Crystal	Space group	Case	Theory	Remark	Result
Ca3Ag2Zn	P4/mmm	(101) surface, 10.3 Å film	HSE06	-	WF 3.13 eV
Hf3Cu4Si2	P-62m	Ni substituting for Cu (12-fold site), 1 in 12	r2SCAN	-	density of states within about 0.4 eV of the Fermi energy 0.324 states/eV per atom
Mg2ZnN2 (magnesium zinc nitride)	I4/mmm	(110) surface, film 11.1 angstroms in thickness	HSE06	-	theoretical energy gap 1.81 eV
HfAgZn	P-6m2	(11-20) surface, 4.5 Å film	PBEsol	-	specific surface energy 1.54 J m-2
Hf3TiPd2	P4mm	(110) surface, 4.6 Å film	PBEsol	-	specific surface energy 1.98 J m-2
Au5Cu2 intermetallic	C2/c	(001) surface, film 10.8 angstroms in thickness	r2SCAN	doubtful: the cells may differ in a second way, such as a distortion that only some of them made, so their differences needn't come from the stated change	density of states within about 0.2 eV of the Fermi energy 0.265 states/eV per atom
(11-20) Zn2BeSeTe2 surface	P3m1	film 8.2 angstroms in thickness	PBEsol	-	specific surface energy 0.35 J m-2
SrCu2Al3 intermetallic	Cmcm	-	TM	-	density of states within about 0.4 eV of the Fermi energy 0.244 states/eV per atom
lithium manganese(III) oxide	Fddd	Ag substitutional on Li (Ag_Li), 1 out of 8	optPBE-vdW	doubtful: it includes the strain energy of another functional's geometry	ΔE_sub 4.78 eV
V3Mo5N8 (vanadium molybdenum nitride)	P-3m1	neutral vanadium-on-Mo antisite defect (site 2 of 3), 32-atom supercell, referenced to the pure elements	r2SCAN+SOC	-	E_form -1.38 eV
Rb4KI5 (rubidium potassium iodide)	I4/mmm	(001) surface, film 18.1 angstroms in thickness	MACE-MPA-0 (machine-learned potential)	-	specific surface energy 0.08 J m-2
VAu6Cu intermetallic	Pmmm	Pt substitutional on Cu (Pt_Cu), 1 out of 4	PBEsol	-	lattice constant a 3.998 Å; lattice constant b 4.009 Å; c 8.104 Å; average distance from the dopant site to its 12 nearest neighbors 2.864 Å; relative change in volume per atom 0.605 %